Compound	Symmetry	Method	Shear modulus [GPa]	Young's modulus [GPa]	Poisson's ratio ν	Density ρ [g/cm³]	B [GPa]	Universal elastic anisotropy index
BaNb2N4	Cc	r2SCAN meta-GGA	17.1	44.3	0.29	4.65	27.4	4.0